First-principles data

r²SCAN gives Ta2HfSi3C6 in P3m1 a frequency of the lowest Γ-point optical mode (negative values denote imaginary frequencies) of 37.67 cm^-1.

r²SCAN predicts that LaY2NC2 in P-3m1 (-2% biaxial strain in the (0001) plane) has a frequency of the lowest Γ-point optical mode (negative values denote imaginary frequencies) of 104.0 cm^-1.

HSE06 predicts that discandium carbide in #164 (-1% (0001) biaxial strain) has a frequency of the lowest Γ-point optical mode (negative values denote imaginary frequencies) of 206.1 cm^-1.

r²SCAN gives Al5P4As in I-4 (at 2 GPa) a frequency of the lowest Γ-point optical mode (negative values denote imaginary frequencies) of 147.4 cm^-1, a mean κ_lat (T = 300 K) of 50.99 W/(m·K), a lattice thermal conductivity perpendicular to the c axis at 300 K of 50.91 W/(m·K), a lattice contribution to the c-axis thermal conductivity at 300 K of 51.14 W/(m·K) and an average κL at 300 K (isotopically pure) of 50.99 W/(m·K).

PBEsol predicts that W2TiC2Si in Cm has a frequency of the lowest Γ-point optical mode (negative values denote imaginary frequencies) of 139.6 cm^-1.

LDA predicts that Cu2SnTe3 in #44 has a frequency of the lowest Γ-point optical mode (negative values denote imaginary frequencies) of 44.87 cm^-1.

PBEsol gives L12 Pd3Sn in Pm-3m a frequency of the lowest Γ-point optical mode (negative values denote imaginary frequencies) of 114.5 cm^-1.

PBEsol predicts that TaWNb2C4 in P3m1 has a frequency of the lowest Γ-point optical mode (negative values denote imaginary frequencies) of 84.25 cm^-1, a basal-plane ρe-ph at 300 K of 32.70 μΩ-cm, a phonon-limited electrical resistivity ρc at 300 K of 122.3 μΩ-cm, an electron-phonon mass enhancement parameter λ of 0.904 and a mean free path of electrons at 300 K of 2.323 nm.

PBEsol+D3 gives hydrogen in #205 (P = 1 GPa) a frequency of the lowest Γ-point optical mode (negative values denote imaginary frequencies) of 176.8 cm^-1.

PBEsol predicts that CdAl4As4Te in #160 has a frequency of the lowest Γ-point optical mode (negative values denote imaginary frequencies) of 27.48 cm^-1.

SevenNet-0 (machine-learned potential) gives iron disilicide in #136 a frequency of the lowest Γ-point optical mode (negative values denote imaginary frequencies) of -156.9 cm^-1.

PBEsol gives zirconium germanate in #119 a frequency of the lowest Γ-point optical mode (negative values denote imaginary frequencies) of 153.0 cm^-1, an average electronic part of the relative permittivity of 4.447, a mean κ_lat (T = 300 K) of 10.01 W/(m·K), a lattice thermal conductivity perpendicular to the c axis at 300 K of 10.89 W/(m·K), an average κL at 300 K (isotopically pure) of 10.09 W/(m·K) and a mean long-wavelength refractive index of 2.109.

r²SCAN gives Nb5Ru in P4/mmm (+0.8% uniaxial strain along [100]) a frequency of the lowest Γ-point optical mode (negative values denote imaginary frequencies) of 77.53 cm^-1.

SG4 predicts that 4H-germanium ([11-20] axis strained uniaxially by -0.8%) has a frequency of the lowest Γ-point optical mode (negative values denote imaginary frequencies) of 40.12 cm^-1.

PET-MAD-S 1.6 (machine-learned potential) predicts that Cu2Al3 in P-3m1 (+2% uniaxial strain along [11-20]) has a frequency of the lowest Γ-point optical mode (negative values denote imaginary frequencies) of 115.2 cm^-1.

PBEsol gives BaZnGa2Al in #119 a frequency of the lowest Γ-point optical mode (negative values denote imaginary frequencies) of 73.01 cm^-1.

rVV10 predicts that RuNO2F6 in Cmmm (at 4.5 GPa) (remark: doubtful: it relaxed to a cell whose proportions differ from the given one's by over 8%) has a frequency of the lowest Γ-point optical mode (negative values denote imaginary frequencies) of -44.70 cm^-1.

PET-MAD-S 1.6 (machine-learned potential) predicts that ordered Ga1.5Al0.5NAs in #8 has a frequency of the lowest Γ-point optical mode (negative values denote imaginary frequencies) of 70.31 cm^-1.

r²SCAN gives SrCu2O2 in #141 ([001] axis strained uniaxially by +2%) a frequency of the lowest Γ-point optical mode (negative values denote imaginary frequencies) of 56.97 cm^-1, an average electronic part of the relative permittivity of 5.521, a mean long-wavelength refractive index of 2.350 and an optical birefringence (extraordinary minus ordinary) of -0.087.

PET-MAD-S 1.6 (machine-learned potential) gives CsTlGeCl5Br in #44 a frequency of the lowest Γ-point optical mode (negative values denote imaginary frequencies) of 22.33 cm^-1.

MACE-MPA-0 (machine-learned potential) predicts that Zn6HgSe3Te4 in #160 has a frequency of the lowest Γ-point optical mode (negative values denote imaginary frequencies) of 19.25 cm^-1.

HSE06 gives NaLaSn2O6 in R3 a frequency of the lowest Γ-point optical mode (negative values denote imaginary frequencies) of -45.37 cm^-1.

r²SCAN gives ordered Cd0.8Hg0.2Te in #119 a frequency of the lowest Γ-point optical mode (negative values denote imaginary frequencies) of 21.66 cm^-1, a mean κ_lat (T = 300 K) of 1.587 W/(m·K), a lattice thermal conductivity perpendicular to the c axis at 300 K of 1.772 W/(m·K) and an average κL at 300 K (isotopically pure) of 1.597 W/(m·K).

HISS predicts that bismuth oxyselenide in #139 (+3% (100) biaxial strain, out-of-plane dimension fixed) has a frequency of the lowest Γ-point optical mode (negative values denote imaginary frequencies) of -71.28 cm^-1.